Crystal	Space group	Case	Functional	Remark	Result
monoclinic BiCeNa2Se4	P2/m	-	r2SCAN+rVV10 shifted to the HSE06 gap	-	theoretical absorption onset relative to the band gap 0.68 eV; ideal solar cell efficiency for a 0.5 μm thick absorber with direct absorption only 4.5 %
orthorhombic MgYZn3	Cmcm	-	r²SCAN	-	universal anisotropy index A^U 1.2
BaSi4O9	P-6c2	La on Ba's site, in the growth that favours it most	r2SCAN with HSE06 band edges	-	charge-state +1 formation energy (EF at the VB maximum) -2.70 eV; charge-state -1 formation energy (EF at the VB maximum) 8.46 eV
NbGe2 (0001)/SiO2 (101) [I-42d] stack	-	-	r2SCAN+rVV10	this method failed a lab check: work of separation	W_sep 0.98 J/m2
tetragonal AlMoV2	P4/mmm	-	r2SCAN + spin-orbit coupling	-	magnetocrystalline anisotropy energy per unit volume 0.20 MJ/m³; magnetic anisotropy energy (MAE) 0.036 meV per magnetic atom
monoclinic Cr2Se4Ti	C2/m	-	r2SCAN + spin-orbit coupling	-	mL(Ti) with the spin axis along [1 0 0.97] -0.033 Bohr magnetons; m_orb(Ti) for M ∥ b -0.019 Bohr magnetons
orthorhombic GaHfV	Imma	-	r2SCAN + spin-orbit coupling	-	magnetocrystalline anisotropy energy per unit volume 0.99 MJ/m³; magnetic anisotropy energy (MAE) 0.31 meV per magnetic atom
trigonal ordered Cs1.5Na0.5HgCl4	P-3m1	-	r2SCAN+rVV10	-	principal EFG component Vzz at the Hg site -20.2 ×10²¹ V/m²; EFG asymmetry parameter η at the Hg site 0.00
rhombohedral B2MoO6Sr	R-3	-	r2SCAN + spin-orbit coupling	-	orbital moment μL of Mo for spins parallel to the c axis -0.052 Bohr magnetons; mL(Mo) with spins along the a direction -0.125 Bohr magnetons
tetragonal CoCr2V3	P4/mmm	-	r²SCAN	-	66 component of the elastic stiffness tensor in Voigt notation 42.2 GPa
TmMg (100)/MgAl2O4 (100) stack	-	-	r2SCAN+rVV10	-	interface dipole potential -0.58 eV
hexagonal indium monosulfide	P-6m2	-	r2SCAN + spin-orbit coupling	-	undoped electrical conductivity over relaxation time along the a axis at 600 K 1.6e-05 ×10¹⁸ per Ω m s; ratio of c-axis electrical conductivity to relaxation time at 600 K without doping 3.4e-05 ×10¹⁸ per Ω m s
trigonal O9PaSr3Ti2	P-3m1	-	HSE	-	magnitude of the largest Ti magnetic moment within atomic spheres 0.48 Bohr magnetons
Ag4SiO4 (111)/Bi12GeO20 (110)	-	-	r2SCAN+rVV10 with HSE06 band edges	-	conduction band offset ΔEc (positive if lower in Bi12GeO20) -0.62 eV
Sc8OsAg2	C2/m	-	r²SCAN	-	principal EFG component Vzz at the Os site -18.7 ×10²¹ V/m²; EFG asymmetry parameter η at the Os site 0.57; Os quadrupolar coupling constant CQ (absolute value) 389 MHz; max. NQR freq. (Os) 205 MHz
monoclinic ordered AuTe0.5S0.5	Cm	-	r2SCAN+rVV10	-	Au RMS displacement per axis at 0 K 0.039 Å; Te RMS displacement per axis at 0 K 0.038 Å; S RMS displacement per axis at 0 K 0.051 Å